Simulation summary

Calculations on rammelsbergite (nickel diarsenide) with PBE yield an E_form of -0.22 eV/atom.
Calculations on Fe4SbP10 (space group R3m) with PBE yield an E_form of 0.02 eV/atom.